Computed values

At the optPBE-vdW level, rhombohedral ScRh₂Ga₄ (R3̄m) shows an enthalpy of formation of -0.6 eV/atom.
According to LDA, Y4Si5Ge3 (C2) (remark: doubtful: it includes the strain energy of another functional's geometry) has an enthalpy of formation of -0.6 eV/atom.
At the HSE06 level, tetragonal HfPd₂Cu (I4/mmm) (remark: doubtful: it includes the strain energy of another functional's geometry) shows an enthalpy of formation of -0.8 eV/atom.
According to vdW-DF3-opt2, W2AgTe4 (P3m1) has an enthalpy of formation of 0.2 eV/atom.